Calculated properties

PBE predicts that a (100)-oriented tetragonal Cd3Hg2SeTe4 surface [I-4m2] (slab thickness = 7.0 Å) has a calculated smallest direct gap of 0.970 eV.
LDA predicts that a neutral Si-on-Ni antisite in TiNiSi2 [P4/mmm] (32-atom cell, from the pure elements) has an E_form of 0.99 eV.
PET-MAD-S 1.6 (machine-learned potential) gives the (010) surface of YTlBr4 [Cmmm] (15.7 Å film) a surface energy of 0.04 J m-2.
r2SCAN+rVV10 predicts that a 2D slab of orthorhombic PbSnO2 [Pmma] (1L) has a formation enthalpy of -1.30 eV atom⁻¹.
PBE gives the (010) surface plane of orthorhombic diniobium pentoxide (Nb2O5) [Pmmn] (slab thickness = 19.3 Å) (remark: doubtful: it includes the strain energy of another functional's geometry) a surface energy of 0.47 J m-2.
PBEsol gives a (010)-oriented orthorhombic In3AsSb2 surface [Imm2] (slab thickness = 20.3 Å) an ionisation energy of 4.57 eV.
PBE+D3(BJ) predicts that a 2D slab of rhombohedral InGaSe3 [R3m] (N = 3 layers) (remark: doubtful) has a work function φ of 6.15 eV.
PET-MAD-S 1.6 (machine-learned potential) predicts that neutral interstitial sulfur in hexagonal titanium monosulphide (TiS) [P63/mmc] (36-atom host supercell, S-rich regime) has an E_form of 2.44 eV.
PBE predicts that a neutral O vacancy (site 4 of 8) in Ti3GeO8 [Cm] (36-atom cell, from the pure elements) (remark: doubtful: it includes the strain energy of another functional's geometry) has an E_form of 3.69 eV.
TPSS gives orthorhombic SnGeSi2O8 [Imm2] (remark: doubtful: it includes the strain energy of another functional's geometry) a mixing energy relative to SnSiO4 and GeSiO4 in the I41md structure of 25.50 meV atom⁻¹.
r²SCAN predicts that thallium incorporated on the lead sublattice in cubic SrPbNb2O6 [Fm-3m] (1/4 substitution) has a DOS within ~0.4 eV of EF of 0.288 states/eV per atom.
PBE predicts that silicon incorporated on the gallium sublattice (next to 1 As and 3 P) in trigonal InGa2PAs2 [P3m1] (dopant: Si, 25%) (remark: doubtful) has a net magnetic moment of the simulation cell (spin only) of 0.102 μ_B and a largest on-site spin moment of 0.029 μ_B.
vdW-DF-cx predicts that orthorhombic PdNi [Pmmn] has a net magnetic moment μ of 0.52 μB per atom.
PBE gives lead incorporated on the gallium sublattice in tetragonal GaAl3N4 [P-42m] (-3% (001) epitaxial strain, dopant fraction 1/4) (remark: doubtful: it includes the strain energy of another functional's geometry) a substitution energy of 5.01 eV.
PBEsol gives a (111)-oriented fluorite calcium difluoride surface (slab thickness = 6.3 Å) an average nearest-neighbor distance of 2.328 Å, a z_max − z_min of the slab's atomic positions of 4.706 Å and a minimum distance between any two atoms of 2.314 Å.
EAM (force field) predicts that a (110)-oriented tetragonal CoPtNi surface [I4mm] (slab thickness = 7.4 Å) has a surface energy of 2.42 J m-2.
PET-MAD-S 1.6 (machine-learned potential) predicts that a (11-20)-oriented rhombohedral Pb5SSe2Te2 surface [R3m] (slab thickness = 6.6 Å) has a surface energy of 0.48 J m-2.
PBEsol gives a (001)-oriented ε-FeSi-type nickel monosilicide surface (slab thickness = 11.2 Å) an average nearest-neighbor distance of 2.310 Å, a z_max − z_min of the slab's atomic positions of 9.871 Å and a minimum distance between any two atoms of 2.249 Å.
vdW-DF predicts that a neutral La vacancy in rock-salt LaAs [Fm-3m] (32-atom cell) has a DOS within ~0.4 eV of EF of 0.369 states/eV per atom.
AM05 predicts that a (0001)-oriented C40 chromium disilicide surface [P6222] (slab thickness = 4.2 Å) (remark: doubtful: it includes the strain energy of another functional's geometry) has a surface energy of 2.40 J m-2.
r2SCAN+rVV10 gives a 2D slab of TaMoSe4 a DOS within ~0.4 eV of EF of 0.497 states/eV per atom.
PBEsol gives indium incorporated on the cadmium sublattice in monoclinic Be3CdO4 [Pm] (1/4 substitution) a calculated widest gap in the density of states around EF of 1.311 eV and a calculated gap between the highest occupied and lowest unoccupied levels of 0.000 eV.
PBE gives iridium incorporated on the aluminum sublattice in rhombohedral AlCu [R-3m] (1/16 substitution) a cell parameter a of 2.746 Å, a c-axis length of 12.55 Å, an average distance from the dopant site to its 12 nearest neighbors of 2.675 Å and a change in average atomic volume of -1.175 %.
PBEsol predicts that a (10-11)-oriented lonsdaleite germanium surface (hydrogen-terminated film, 10.7 Å thick) has an ionisation energy of 4.36 eV.
LDA predicts that Sn2Pt2S2SbSe5 [Cm] (far pair) (remark: doubtful: it includes the strain energy of another functional's geometry) has a pair binding energy (negative = bound) of 0.820 eV.
PBE gives gallium incorporated on the iron sublattice in a sheet of iron diiodide (FeI2) (+0.5% in-plane biaxial strain, 8.33% Ga doping) (remark: not the ground state) a work function φ of 4.92 eV.
PBEsol gives the (100) surface of WMo [Cmmm] (6.3 Å film) a work function φ of 4.09 eV.
rev-vdW-DF2 gives a (10-10)-oriented rhombohedral VTaC2 surface [R-3m] (slab thickness = 3.5 Å) a DOS within ~0.2 eV of EF of 0.582 states/eV per atom.
BLYP predicts that a (001)-oriented orthorhombic AgCu2Sn surface [Cmcm] (slab thickness = 6.6 Å) (remark: doubtful) has a DOS within ~0.2 eV of EF of 0.376 states/eV per atom.
PBEsol gives a (110)-oriented tetragonal tin monophosphide surface (slab thickness = 13.5 Å) a work function φ of 4.31 eV.
BLYP predicts that nitrogen incorporated on the oxygen sublattice (next to 2 Nb) in tetragonal barium ferroniobate (Ba2FeNbO6) [P4/mmm] (dopant: N, 16.7%) has a DOS within ~0.4 eV of EF of 0.300 states/eV per atom, a spin polarization near the Fermi level of -22.28 %, a net magnetic moment of the simulation cell (spin only) of 3.466 μ_B and a largest on-site spin moment of 2.712 μ_B.
HSE06 predicts that the (010) surface of AgBiO2 [C2/m] (3.5 Å film) has a calculated bandgap of 3.06 eV.